Calculated properties

r2SCAN with HSE06 band edges run on CdS(000-1)/La interface (remark: this method failed a lab check: a barrier's change between two contacts on one III–V crystal; this method failed a lab check: a barrier's change between two nitrides or other such compounds on Si or Ge) finished: n-type Schottky barrier = -0.42 eV, p-type Schottky barrier = 2.58 eV
r2SCAN+rVV10 with HSE06 band edges run on Zn(0001)–GaTe monolayer interface (remark: this method failed a lab check: a barrier's change between two contacts, against spectra) finished: n-type Schottky barrier = 0.683 eV, p-type Schottky barrier = 1.439 eV
r2SCAN with HSE06 band edges run on AlN(000-1)/Mo3S4 interface (remark: this method failed its lab check) finished: n-type Schottky barrier = 2.37 eV, p-type Schottky barrier = 3.23 eV
r2SCAN+rVV10 with HSE06 band edges run on TaC(100)–PdS2 monolayer interface (remark: this method failed a lab check: a barrier's change between two contacts, against spectra) finished: n-type Schottky barrier = 0.653 eV, p-type Schottky barrier = 1.584 eV